UNi4Sn (F-43m): calculated and measured properties

Lattice constant a. Calculations give 6.945 Å with PBEsol. Measurements give 6.984 Å (MgCu4Sn type).